Computed values

## 3C-SiC (F-43m), P on Si's site, charge +1, no free-carrier scattering, 1e20 defects/cm³
PBEsol (partly with r2SCAN force constants) + T-matrix and Boltzmann transport results
remark: the same calculation in r2SCAN missed its lab check on dopants that give free carriers; the defect's scattering is probably a little low
avg. phonon-defect relaxation rate 1/τ_def (f = 2 THz): 0.0043 ns⁻¹
avg. phonon-defect relaxation rate 1/τ_def (f = 3 THz): 0.020 ns⁻¹
avg. phonon-defect relaxation rate 1/τ_def (f = 4 THz): 0.069 ns⁻¹
avg. phonon-defect relaxation rate 1/τ_def (f = 6 THz): 0.70 ns⁻¹
avg. phonon-defect relaxation rate 1/τ_def (f = 8 THz): 4.0 ns⁻¹
avg. phonon-defect relaxation rate 1/τ_def (f = 12 THz): 5.2 ns⁻¹